Calculated properties

trigonal In₄TeSeS₂ [P3m1, no. 156], (0001) in-plane biaxial strain of +1%
functional: PBE+D3(BJ)
out-of-plane strain normal to (0001): -0.773 %

hexagonal NbMo₂ReS₈ [P-6m2, no. 187], (0001) in-plane biaxial strain of -0.8%
functional: PBE+D3(BJ)
out-of-plane strain normal to (0001): 0.254 %

L11 PtPd, (0001) in-plane biaxial strain of -1%
functional: DFT-PBEsol
out-of-plane strain normal to (0001): 1.081 %

hexagonal WMoTe₄ [P-6m2, no. 187], (0001) in-plane biaxial strain of -1.6%
functional: rev-vdW-DF2
out-of-plane strain normal to (0001): 0.844 %

hexagonal IrRhPt₆ [P-6m2, no. 187], (0001) in-plane biaxial strain of -2.4%
functional: DFT-r2SCAN
out-of-plane strain normal to (0001): 2.342 %

hexagonal Ge₅C [P-62m, no. 189], (0001) in-plane biaxial strain of +2%
functional: DFT-PBE
out-of-plane strain normal to (0001): -0.292 %

TaNb3C4 [P-6m2], +0.8% biaxial strain in the (0001) plane
functional: DFT-PBE
out-of-plane strain normal to (0001): -0.253 %

Ti6AlSiC4 [P-6m2], -0.75% biaxial strain in the (0001) plane
functional: DFT-PBEsol
out-of-plane strain normal to (0001): 0.414 %

rhombohedral Al₂AsSb [R3m, no. 160], (0001) in-plane biaxial strain of +1.6%
functional: DFT-PBE
out-of-plane strain normal to (0001): -0.776 %

trigonal Sc₂InGaO₆ [P-3m1, no. 164], (0001) in-plane biaxial strain of -2%
functional: DFT-PBEsol
out-of-plane strain normal to (0001): 1.248 %

trigonal TaNbWC₃ [P3m1, no. 156], (0001) in-plane biaxial strain of -1.5%
functional: DFT-r2SCAN
out-of-plane strain normal to (0001): 1.295 %

Ge3SiO8 [R-3], -2.4% biaxial strain in the (0001) plane
functional: DFT-PBEsol
out-of-plane strain normal to (0001): 1.448 %

β-GaSe [P63/mmc], -1.2% biaxial strain in the (0001) plane
functional: PBE+D3(BJ)
out-of-plane strain normal to (0001): 0.640 %

hexagonal Zr₂AgC [P6₃/mmc, no. 194], (0001) in-plane biaxial strain of -0.5%
functional: DFT-PBEsol
out-of-plane strain normal to (0001): 0.365 %

rhombohedral LaBiFe₂O₆ [R3, no. 146], (0001) in-plane biaxial strain of -2%
functional: DFT-PBE
out-of-plane strain normal to (0001): 1.833 %

hexagonal Mn₃Sn [P6₃/mmc, no. 194], (0001) in-plane biaxial strain of +0.5%
functional: DFT-PBEsol
out-of-plane strain normal to (0001): -0.279 %